At the r2SCAN+U level, the neutral V(O) defect in perovskite sodium uranate(V) shows a change of the net moment by a vacancy of 0.00 μB. At the r2SCAN+rVV10 level, a neutral S vacancy in HfS3 [P21/m] shows a change of the net moment by a vacancy of 0.00 μB. At the r2SCAN+rVV10 level, the neutral V(Ga) defect in chalcopyrite lithium gallium ditelluride shows a change of the net moment by a vacancy of 1 μB. According to DFT (r2SCAN), the neutral V(Sc) defect in Sc3CrO6 [R-3] has a change of the net moment by a vacancy of 1 μB. At the DFT (r2SCAN) level, the neutral V(Nb) defect in Nb2Ga5 [P4/mbm] shows a change of the net moment by a vacancy of 0.00 μB. At the DFT (r2SCAN) level, the neutral V(N) defect in Sc8ZrN6 [R-3] shows a change of the net moment by a vacancy of 0.00 μB. According to r2SCAN+rVV10, the neutral V(Te) defect in In2SnTe [I-42d] has a change of the net moment by a vacancy of 0.00 μB. According to DFT (r2SCAN), the neutral V(O) defect in Sr10MnRu4O20 [I4/mmm] has a change of the net moment by a vacancy of 0.67 μB. According to DFT (r2SCAN), the neutral V(Ba) defect in BaPt [P6_3/mmc] has a change of the net moment by a vacancy of 0.00 μB. According to DFT (r2SCAN), a neutral Zn vacancy in BaZnSnS4 [Fdd2] has a change of the net moment by a vacancy of 0.00 μB. At the DFT (r2SCAN) level, the neutral V(Ge) defect in Ba3GeO5 [I4/mcm] shows a change of the net moment by a vacancy of 0.00 μB. At the r2SCAN+rVV10 level, the neutral V(Sb) defect in Bi2SbTe3 [P-3m1] shows a change of the net moment by a vacancy of 1.7 μB. At the DFT (r2SCAN) level, the neutral V(O) defect in CaGa4O7 [C2/c] shows a change of the net moment by a vacancy of 0.00 μB. According to DFT (r2SCAN), the neutral V(La) defect in LaO(O2) [Cmcm] has a change of the net moment by a vacancy of 1.38 μB. According to DFT (r2SCAN), the neutral V(Pt) defect in Ni12Pt2Si7 [P-6] has a change of the net moment by a vacancy of 0.00 μB. According to DFT (r2SCAN), the neutral V(Al) defect in LiAlSe2 (lithium aluminum diselenide) [I-42d] has a change of the net moment by a vacancy of 1 μB. According to DFT (r2SCAN), the neutral V(Pd) defect in LaPdPb [P-62m] has a change of the net moment by a vacancy of 0.00 μB. At the DFT (r2SCAN) level, the neutral Vac(O) defect in V6O13 (hexavanadium tridecaoxide) [Fmmm] shows a change of the net moment by a vacancy of 0.91 μB. According to DFT (r2SCAN), the neutral V(Al) defect in Ga2AlAsTe3 [P1] has a change of the net moment by a vacancy of 0.00 μB. At the DFT (r2SCAN) level, the neutral V(U) defect in UPt2Ga [P6_3/mmc] shows a change of the net moment by a vacancy of 2.93 μB. According to DFT (r2SCAN), the neutral V(O) defect in NiGaAlO4 [Imma] has a change of the net moment by a vacancy of 0.00 μB. According to DFT (r2SCAN), the neutral V(S) defect in AgIrS2 [P2_1/m] has a change of the net moment by a vacancy of 0.00 μB. At the DFT (r2SCAN) level, a neutral Sr vacancy in SrAu2 [Imma] shows a change of the net moment by a vacancy of 0.00 μB. At the DFT (r2SCAN) level, the neutral V(O) defect in HgCdO2 [C2/m] shows a change of the net moment by a vacancy of 0.00 μB.